Q: What does r²SCAN with spin–orbit coupling give for monoclinic RhSbS4 in No. 12?
A: The r2SCAN+SOC band gap is 1.31 eV.

Task: estimate the r²SCAN with spin–orbit coupling result for monoclinic Pb4Sb6S13 in No. 12.
Answer: r2SCAN+SOC band gap 1.08 eV

Task: estimate the r²SCAN with spin–orbit coupling result for monoclinic RhBr3 in No. 12.
Answer: r2SCAN+SOC band gap 1.42 eV

Task: estimate the r²SCAN with spin–orbit coupling result for tetragonal Tl2LiPSe4 in No. 82.
Answer: r2SCAN+SOC band gap 1.66 eV

Task: estimate the r²SCAN with spin–orbit coupling result for orthorhombic AsPS3 in No. 46.
Answer: r2SCAN+SOC band gap 1.86 eV

Task: estimate the r²SCAN with spin–orbit coupling result for half-Heusler GaLiSi.
Answer: r2SCAN+SOC band gap 0.29 eV

Task: estimate the r²SCAN with spin–orbit coupling result for Bi4V2O11 in P1.
Answer: r2SCAN+SOC band gap 2.89 eV

Task: estimate the r²SCAN with spin–orbit coupling result for Ag3VO4 in Pmn21.
Answer: r2SCAN+SOC band gap 1.06 eV